{"formula": "quartz (SiO₂)", "sg": "P3₂21", "case": "complex of a H interstitial defect and an As dopant on a Si site, charge 0, C1 symmetry, local vibrational mode: the 2nd highest of 4, in a phonon gap", "xc": "r2SCAN", "remark": "its lab check passed, but had no case like this", "harmonic frequency [cm^-1]": 1014, "ω_harm (defect H → D) [cm^-1]": 985}
{"formula": "clean Si(001)-(2×1) surface", "case": "band of the scissor of AsH2 bonded to Si (one mode per cell) at the reacting site after the step AsH3(g) → AsH2* + H* (at the two atoms of one dimer (bare Si and bare Ge)), lateral cell size 2.4 nm²", "xc": "PBEsol", "remark": "the product may have lower forms", "harmonic vibrational frequency [cm^-1]": 925}